Simulation summary

| formula | space group | theory | remark | ΔE_mix vs. I4/mmm Au3Mg4 and I4/mmm Au3Cu4 [meV per atom] |
|---|---|---|---|---|
| Au6MgCu7 | Amm2 | HSE06 | doubtful: it includes the strain energy of another functional's geometry | -3.930 |